Simulation summary

NbC [Fm-3m], Bi solute, rich limits from the elemental reference phases or the onset of spontaneous vacancy formation, neglecting secondary compound phases
functional: optB86b-vdW on r2SCAN geometries
remark: the same calculation in r2SCAN missed its lab check; this route is in doubt
Q (V_Nb mechanism, equilibrium, Nb-rich, from the most stable site): 6.90 eV
equilibrium E<sub>a</sub> for C-vacancy-assisted diffusion from the ground-state site, Nb-rich: 5.84 eV
equilibrium E<sub>a</sub> for Nb-vacancy-assisted diffusion from the ground-state site, C-rich: 6.78 eV
Q (V_C mechanism, equilibrium, C-rich, from the most stable site): 6.21 eV

Nb<sub>2</sub>N [P-31m], V solute, rich limits from the elemental reference phases or the onset of spontaneous vacancy formation, neglecting secondary compound phases
functional: RPBE on r2SCAN geometries
remark: the same calculation in r2SCAN missed its lab check
Q (V_Nb mechanism, equilibrium, Nb-rich, from the most stable site): 5.40 eV
equilibrium E<sub>a</sub> for Nb-vacancy-assisted diffusion from the ground-state site, N-rich: 4.18 eV

NbN [P-6m2], Y solute, rich limits from the elemental reference phases or the onset of spontaneous vacancy formation, neglecting secondary compound phases
functional: RPBE on r2SCAN geometries
remark: the same calculation in r2SCAN missed its lab check
Q (V_Nb mechanism, equilibrium, Nb-rich, from the most stable site): 5.29 eV
equilibrium E<sub>a</sub> for Nb-vacancy-assisted diffusion from the ground-state site, N-rich: 3.38 eV